Calculated properties

Compound, Space group, System, Functional, Remark, Result, experiment
Zr2MoC2N, #156, -, DFT (PBEsol), -, heat of formation -0.9 eV/atom, -
cubic CdSe, #216, -, DFT (PBEsol), -, theoretical band gap 0.4 eV, "band gap 1.7 eV (sphalerite, 300 K, direct)"
B2 CaPd, -, -, DFT (PBEsol), -, bulk modulus 63 GPa, -
ordered Ga0.5Al0.5P0.5Sb0.5, #25, -2.4% uniaxial strain along [010], PBE+D3(BJ), -, strain energy per atom 4.786 meV/atom; stress along the uniaxial loading direction (positive for tension) -2.659 GPa, -
PbY3C, #221, -, PET-OMAD-S (machine-learned potential), without LO-TO splitting, highest phonon wavenumber at q = 0 (without LO–TO splitting) 389 cm⁻¹, -
Ni3Sn2Te2, R-3m, -, DFT (PBEsol), -, stiffness matrix element C33 116.5 GPa; stiffness matrix element C44 48.01 GPa; Voigt-Reuss-Hill Poisson ratio ν_VRH 0.306; longitudinal acoustic velocity (polycrystalline average) 3.867 km/s; polycrystalline shear wave velocity 2.043 km/s; ΘD (elastic) 256.5 K, -
A15 IrNb3, -, on the lattice of Nb3Au, DFT (r2SCAN), -, mean density of states in a window of roughly ±0.2 eV centred on EF 0.561 states/eV per atom, -
AlBP2, #156, -, DFT-LDA, -, me* 0.28 mₑ, -
ordered Hf0.5Zr0.25Ti0.25N, #99, -, DFT (PBEsol), -, mean density of states in a window of roughly ±0.2 eV centred on EF 0.352 states/eV per atom; G_Hill 167.8 GPa; E_Hill 418.8 GPa; stiffness matrix element C11 493.6 GPa; stiffness matrix element C12 226.9 GPa; stiffness matrix element C13 112.2 GPa, -
B2PSb, #115, at 6 GPa, DFT (PBEsol), without LO-TO splitting, highest phonon wavenumber at q = 0 (without LO–TO splitting) 733 cm⁻¹, -
NiAg, #164, -, DFT (PBEsol), -, theoretical density 10.11 g/cm³; average distance from each atom to its closest neighbor 2.537 Å; a-axis lattice constant 2.701 Å; c-axis lattice parameter 8.662 Å; average distance from the Ag site to its 12 nearest neighbors 2.754 Å, -
CdPbS2, P-4m2, -, DFT (PBEsol), without LO-TO splitting, highest phonon wavenumber at q = 0 (without LO–TO splitting) 259 cm⁻¹, -